Computed values

ScAgGe in P-62m was studied in DFT (r2SCAN) (remark: may be too low, without LO-TO splitting), where its highest phonon frequency equals 237 cm-1.
Within r2SCAN+SOC, Ag1 Al1 S1 Te1 in I212121, No. 24 is found to have a undoped Seebeck coefficient (900 K) of -576 μV/K.